## Li2FeF4 in Pbam
r²SCAN+U results
density: 3.23 g/cm³
energy above competing phases: 31 meV/atom

## Rb2KMnCl5 in P4/mmm, tetragonal
r²SCAN+rVV10 results
density: 2.75 g/cm³
energy above competing phases: 23 meV/atom
cohesive energy: 3.50 eV/atom

## Cs3NiO2(O2)2 in P-1, triclinic
r²SCAN+U results
density: 4.06 g/cm³
energy above competing phases: 16 meV/atom

## LuAuO2 in R-3m, rhombohedral
r2SCAN meta-GGA results
density: 10.74 g/cm³
energy above competing phases: 58 meV/atom
cohesive energy: 5.78 eV/atom

## TaFeP in Pnma
r2SCAN meta-GGA results
density: 11.92 g/cm³
cohesive energy: 6.07 eV/atom
states at Fermi level: 0.231 per eV per atom

## ScTiN2 in R-3m
r2SCAN meta-GGA results
density: 4.87 g/cm³
energy above competing phases: -1 meV/atom
cohesive energy: 6.64 eV/atom

## NbOTe in Pmmn, orthorhombic
r²SCAN+rVV10 results
density: 6.25 g/cm³
energy above competing phases: 260 meV/atom
cohesive energy: 5.47 eV/atom
states at Fermi level: 0.37 per eV per atom

## monoclinic RuP4, spin-restricted
r2SCAN meta-GGA results
density: 4.82 g/cm³
cohesive energy: 4.48 eV/atom
experimental value: RuP4 (r (CdP4 type), P21/c): density 4.86 g/cm³ (298 K, X-ray density)

## V2CH in Pbcn
r2SCAN meta-GGA results
density: 5.77 g/cm³
cohesive energy: 5.33 eV/atom
states at Fermi level: 0.47 per eV per atom

## La2CdSb4 in P-4m2, tetragonal
r2SCAN meta-GGA results
density: 6.77 g/cm³
energy above competing phases: 13 meV/atom
cohesive energy: 3.66 eV/atom
states at Fermi level: 0.27 per eV per atom

## Zr2SbP in P6_3/mmc, hexagonal
r2SCAN meta-GGA results
density: 6.53 g/cm³
energy above competing phases: -103 meV/atom
cohesive energy: 5.62 eV/atom
states at Fermi level: 0.25 per eV per atom

## ThTiGeO6 in Cm
DFT (PBEsol) results
density: 6.59 g/cm³

## Sc2W7In in P4/nmm, tetragonal
DFT (PBE) results
density: 13.79 g/cm³
energy above competing phases: 46 meV/atom
cohesive energy: 7.00 eV/atom
states at Fermi level: 0.47 per eV per atom

## RaBaSiS4 in Pnma, orthorhombic
r²SCAN+rVV10 results
density: 4.45 g/cm³
energy above competing phases: 43 meV/atom
cohesive energy: 4.86 eV/atom

## NiMnSnS4 in P2/m, monoclinic
r2SCAN meta-GGA results
density: 4.57 g/cm³
energy above competing phases: 25 meV/atom
cohesive energy: 3.92 eV/atom

## Mn2As in Pm, monoclinic
r2SCAN meta-GGA results
density: 6.68 g/cm³
energy above competing phases: 40 meV/atom
cohesive energy: 3.43 eV/atom
states at Fermi level: 0.49 per eV per atom

## CsNiZnP4 in I-4m2
r2SCAN meta-GGA results
density: 4.62 g/cm³
energy above competing phases: 109 meV/atom
cohesive energy: 3.28 eV/atom
states at Fermi level: 0.24 per eV per atom

## K2Pt3S4 in Fddd, orthorhombic
r2SCAN meta-GGA results
density: 6.11 g/cm³
energy above competing phases: 34 meV/atom
cohesive energy: 4.23 eV/atom

## Sc2Ir5GaB2 in P4/mbm, tetragonal
DFT (PBE) results
density: 13.98 g/cm³
energy above competing phases: -127 meV/atom
cohesive energy: 6.83 eV/atom
states at Fermi level: 0.16 per eV per atom

## ThMnC in P4_2/mmc, tetragonal
r2SCAN meta-GGA results
density: 9.13 g/cm³
cohesive energy: 5.91 eV/atom
states at Fermi level: 0.429 per eV per atom

## Cs2PdPb5 in Cmcm, orthorhombic
r²SCAN+rVV10 results
density: 7.07 g/cm³
energy above competing phases: 48 meV/atom
cohesive energy: 2.96 eV/atom
states at Fermi level: 0.38 per eV per atom

## Pa2USi in I4/mcm
r2SCAN meta-GGA results
density: 14.42 g/cm³
energy above competing phases: 13 meV/atom
cohesive energy: 6.02 eV/atom
states at Fermi level: 1.09 per eV per atom

## Ca3PdBr4 in P-3m1, trigonal
optB86b-vdW results
density: 3.77 g/cm³
energy above competing phases: 91 meV/atom

## NbMoI8 in Ccc2
r²SCAN+rVV10 results
density: 5.35 g/cm³
energy above competing phases: 47 meV/atom
cohesive energy: 2.86 eV/atom

## CsAlCl4 in I4_1/a, tetragonal
r²SCAN+rVV10 results
density: 2.57 g/cm³
energy above competing phases: 29 meV/atom
cohesive energy: 3.74 eV/atom

## K2SiAs2 in Ibam, orthorhombic
DFT (PBE) results
density: 2.79 g/cm³
energy above competing phases: -94 meV/atom
cohesive energy: 2.91 eV/atom

## NaCuSe in P4/nmm, tetragonal
optB86b-vdW results
density: 4.88 g/cm³
energy above competing phases: 35 meV/atom

## TlGeTe3 in R-3, rhombohedral
r²SCAN+rVV10 results
density: 6.78 g/cm³
cohesive energy: 2.86 eV/atom
states at Fermi level: 0.074 per eV per atom

## BaBiF5 in P4/nmm, tetragonal
r2SCAN meta-GGA results
density: 6.86 g/cm³
energy above competing phases: 16 meV/atom
cohesive energy: 4.56 eV/atom

## CsTaB2O6 in Cc, monoclinic
r²SCAN+rVV10 results
density: 5.04 g/cm³
energy above competing phases: -19 meV/atom
cohesive energy: 6.71 eV/atom

## Sc5SnS4 in R-3m, rhombohedral, spin-restricted
DFT (PBE) results
density: 4.06 g/cm³
cohesive energy: 5.18 eV/atom
states at Fermi level: 0.54 per eV per atom

## Tm2MgPt2 in P4/mbm
DFT (PBE) results
density: 11.59 g/cm³
states at Fermi level: 0.57 per eV per atom